Calculated properties

According to PBEsol on HSE06 geometries, substitutional Mo on the Al site (Mo(Al)) in α-aluminum oxide (charge +1, spin 1, about C1 symmetry, nucleus: Al with 6 O at 1.85 to 1.97 Å, 3.29 Å from the atom with the most spin) has an e²qQ/h of ²⁷Al of 2.04 MHz and a net spin within the atom's Voronoi cell of 0.006 electrons.
At the HSE06 level, Si on Al's site next to Zr on Al's site in wurtzite AlN [P63mc] (charge 0, spin 1, about C1 symmetry, nucleus: Al with 4 N at 1.89 to 1.94 Å, 2.8 Å from the atom with the most spin) shows an e²qQ/h of ²⁷Al of 3.73 MHz, an electric field gradient asymmetry parameter of 0.48, a net spin within the atom's Voronoi cell of 0.120 electrons, a site-projected net spin of p character (PAW sphere) of 0.012 electrons and a d-orbital spin population in the atom's PAW sphere of 0.018 electrons.